the transition state of the gas-phase protolysis MoF5 + CH3CH(CH3)OH → Mo(CH3CH(CH3)O)F4 + HF, doublet path
functional: ωB97X-D3(BJ)
Mo-F distance (breaking bond): 2.17 Å
Mo-F Mayer bond order (breaking bond): 0.43
H-O distance (breaking bond): 1.26 Å
H-O Mayer bond order (breaking bond): 0.38
Mo-O distance (forming bond): 1.97 Å
Mo-O Mayer bond order (forming bond): 0.75